Calculated properties

[MVS] Hf2CuAs4 (P-4m2): density of states within about 0.2 eV of the Fermi level = 0.147 states/eV per atom
[GGA-PBEsol] B20 CrSi: density of states within about 0.2 eV of the Fermi level = 1.048 states/eV per atom
[optPBE-vdW] BaPdCuGa (No. 160): density of states within about 0.2 eV of the Fermi level = 0.611 states/eV per atom
[r²SCAN] Zn2GeVP4 (I-4), on the lattice of Zn2GeSiP4: density of states within about 0.2 eV of the Fermi level = 0.189 states/eV per atom, spin polarisation near the Fermi level = 100 %, largest spin moment on one atom = 1.084 μB